{"compound": "monoclinic ZnCoTe2O6", "space_group": "P21/c, monoclinic", "method": "PBE0", "calculated band gap [eV]": 4.6}